optB86b-vdW predicts that intermetallic Zr6CoSn2 [P-62m] has a density of states within about 0.4 eV of the Fermi level of 1.077 states/eV per atom. PBEsol predicts that a neutral Cu interstitial in Ga6N5Sb [Pm] (24-atom cell) has a density of states within about 0.4 eV of the Fermi level of 0.123 states/eV per atom. HSE06 gives intermetallic La2Cu3Al [P6_3/mmc] (remark: doubtful: it includes the strain energy of another functional's geometry) a formation energy of -0.3 eV per atom. LDA predicts that Y substituting for Ru in SrRu2O6 [P-31m] (16.7% Y) (remark: doubtful: the moment doesn't fit the electron count, so bands are partly filled on this k-mesh) has a net spin moment of the cell of 1.36 μB and a largest spin moment on one atom of 0.804 μB. HSE06 predicts that a neutral Se-on-Ag antisite in AgSbSe3 [C2/m] (supercell of 30 atoms) has a density of states within about 0.4 eV of the Fermi level of 0.348 states/eV per atom. vdW-DF2 gives the (11-20) facet of cadmium zinc sulfide (CdZn2S3) [R3m] (7.8 Å thin film) an ionization potential of 6.4 eV. MS1 predicts that Nb substituting for Hg in cinnabar-type HgSe [P3221] (1 in 12) (remark: doubtful: the moment doesn't fit the electron count, so bands are partly filled on this k-mesh) has a net spin moment of the cell of 0.555 μB and a largest spin moment on one atom of 0.495 μB. HISS predicts that a neutral Si vacancy in Tl2MnSiSe4 [I-42m] (supercell of 32 atoms) (remark: not the ground state) has a calculated gap between filled and empty levels of 0.000 eV, a net spin moment of the cell of 16 μB and a largest spin moment on one atom of 4.527 μB. LDA gives Nb4B2SnS(11-20) [P-6m2] (6.6 Å thin film) a work function of 4.1 eV. r²SCAN gives Li replacing Zn in Ti2Ir2Co2ZnGa [P-4m2] (1/4 substitution) a lattice constant a of 4.229 Å, a lattice constant c of 5.950 Å, a mean distance from the doped site to its 8 nearest neighbours of 2.568 Å and a change in volume per atom of -0.634 %. PBEsol predicts that Zn replacing Al (site 1 of 2) in ordered Ga0.25Al0.75As [I-42m] (1/15 substitution) (remark: doubtful) has a substitution energy of 1.1 eV. PBEsol gives HfZr5FeNi [Fmm2] a density of states within about 0.4 eV of the Fermi level of 1.065 states/eV per atom, a spin polarisation near the Fermi level of -2.17 %, a largest spin moment on one atom of 0.450 μB and an energy of mixing from Hf6FeNi and Zr6FeNi in the I4/mmm structure of 8.866 meV/atom. LDA predicts that a (110) film of intermetallic Mg4In3Ga2 (approximately 8 Å thick, indexed in the ordered unit cell, with Al on the outermost In sites) has a work function of 3.9 eV. HSE03 gives intermetallic La4Ag3Cu(1 1 0) [P4/mmm] (5.2 Å thin film) (remark: doubtful: it includes the strain energy of another functional's geometry) a surface energy of 0.8 J/m². LDA predicts that a sheet of NiI3 [R-3] (2 layers) (remark: doubtful: the cells may differ in a second way, such as a distortion that only some of them made, so their differences needn't come from the stated change) has a density of states within about 0.2 eV of the Fermi level of 0.983 states/eV per atom. r²SCAN+rVV10 predicts that a neutral O interstitial in silver mercury oxide (Ag2HgO4) [I4_1/a] (supercell of 28 atoms) has a calculated widest gap near the Fermi level of 0.895 eV and a calculated gap between filled and empty levels of 0.895 eV. r²SCAN predicts that a neutral Ag vacancy (next to 12 Ag) in intermetallic CrAg7 [Fm-3m] (supercell of 32 atoms) has a density of states within about 0.4 eV of the Fermi level of 0.286 states/eV per atom, a spin polarisation near the Fermi level of -5.54 %, a net spin moment of the cell of 18.44 μB and a largest spin moment on one atom of 4.189 μB. AM05 predicts that Br replacing Te in CdZn2S2Te [Imm2] (1/5 substitution) (remark: doubtful: it includes the strain energy of another functional's geometry) has a substitution energy of 0.2 eV. SevenNet-l3i5 (machine-learned potential) predicts that TiCoAl [P63/mmc] has an elastic constant C44 of 29.48 GPa, a Poisson's ratio (Hill average) of 0.385, a longitudinal speed of sound in a polycrystal of 6.388 km/s, a transverse speed of sound in a polycrystal of 2.758 km/s and an elastic Debye temperature of 390.8 K. r²SCAN gives Cd substituting for Na in NaSc2BiO6 [R3] (1 in 4) a lattice constant a of 5.502 Å, a lattice constant c of 14.65 Å, a mean distance from the doped site to its 6 nearest neighbours of 2.357 Å and a change in volume per atom of 0.510 %. PBEsol gives Pb substituting for Sn (next to 1 Ge, 2 Si and 1 Sn) in Sn2GeSi2 [P-1] (1 in 12) a lattice constant a of 4.170 Å, a lattice constant b of 5.965 Å, a lattice constant c of 11.02 Å, a mean distance from the doped site to its 4 nearest neighbours of 2.712 Å and a change in volume per atom of 0.578 %. PBEsol gives Ir replacing Pd in intermetallic Pd2In3 [P-3m1] (1/12 substitution) a density of states within about 0.4 eV of the Fermi level of 0.321 states/eV per atom. LDA predicts that the (1 0 0) facet of barium magnesium germanide (BaMg2Ge2) [I4/mmm] (4.6 Å thin film) (remark: doubtful: it includes the strain energy of another functional's geometry) has a surface energy of 1.0 J/m². r²SCAN predicts that Cs2K2CdAsP [R3m] has a volume of 42 Å³ per atom. r²SCAN gives a neutral Pd-on-La antisite in La2PdZnO6 [R-3] (30-atom cell) a net spin moment of the cell of 1.001 μB and a largest spin moment on one atom of 0.561 μB. PBEsol gives BiAsS3(0 0 1) [Pnma] (13.0 Å thin film) an electron affinity of 4.5 eV. PBEsol predicts that SrSi7P10 [P1] has a bulk modulus of 55 GPa. SG4 gives the (11-20) facet of vanadium tungsten tantalum carbide (VWTaC3) [P3m1] (6.1 Å thin film) a calculated band gap of 0.0 eV. HSE06+D3(BJ) gives a neutral Pt interstitial in titanium platinum selenide (TiPt4Se10) [P-3m1] (relative to the pure elements, supercell of 45 atoms) (remark: doubtful: it includes the strain energy of another functional's geometry) a formation energy of 0.5 eV. r²SCAN predicts that intermetallic Ba2SrAg [Pnma] has a volume of 48 Å³ per atom. r²SCAN gives manganese gallium germanide (MnGaGe) [I4/mmm] a formation energy of -0.1 eV per atom. HSE06 predicts that the (010) surface of TiCo6Al5 [Cmmm] (6.0 Å film) (remark: doubtful: it includes the strain energy of another functional's geometry) has a surface energy of 2.3 J/m².